Simulation summary

At the r²SCAN level, selenium on the copper site (Se_Cu) in tetragonal spinel Cu2GeO4 (1 in 8) (remark: not the ground state) shows a largest single-site spin moment (m_max) of 0.694 Bohr magnetons.

At the PBEsol level, tetragonal SeTe4Zn5 in I-4m2 shows a CBM effective mass of 0.08 m_e.

According to r²SCAN+D3(BJ), a neutral vacancy on the arsenic sublattice (V_As) in tetragonal AsCsP2Zn4 in P4/mmm (32-atom cell) (remark: doubtful: the moment doesn't fit the electron count, so bands are partly filled on this k-mesh) has a calculated occupied-unoccupied gap of 0.000 eV.

At the PBEsol level, monoclinic AuNiSn3 in P21/c shows an incompressibility of 87 GPa.

According to r²SCAN, the (111) facet of cubic AuBa2Sr6 in Fm-3m (7.0 Å film) has an electron work function of 2.57 eV.

At the LDA level, the (001) facet of monoclinic CrRh2Te4 in C2/m (17.8 Å film) shows an electronic density of states near the Fermi level (within about 0.2 eV) of 0.791 states/eV per atom, a spin polarization around the Fermi energy of -2.22 % and a largest single-site spin moment (m_max) of 2.405 Bohr magnetons.

According to r²SCAN, orthorhombic Pb5S3SeTe in Imm2 has a formation enthalpy of -0.63 eV/atom.

According to HISS, the (11-20) facet of trigonal Cd3S3TeZn in P3m1 (6.2 Å film) (remark: doubtful: it includes the strain energy of another functional's geometry) has a surface formation energy of 0.28 J/m^2.

At the BEEF-vdW level, monoclinic Cd4Cs7KPb4 in Cm (close pair) (remark: doubtful: it includes the strain energy of another functional's geometry) shows an energy of the pair relative to the two isolated defects of 0.045 eV.

According to HSE06, the (11-20) facet of rhombohedral Cd3Mg2SeTe4 in R3m (9.0 Å film) has a surface formation energy of 0.27 J/m^2.

According to HSE06, the (100) facet of tetragonal KLaNaNbO5 in P4/nmm (8.6 Å film) has a calculated lowest direct bandgap of 4.088 eV.

At the PBEsol level, Ru substituting for W (4-fold site) in La2W3O12 in C2/c (1 in 6) shows a total spin moment m_s of the cell of 2 Bohr magnetons and a largest single-site spin moment (m_max) of 0.834 Bohr magnetons.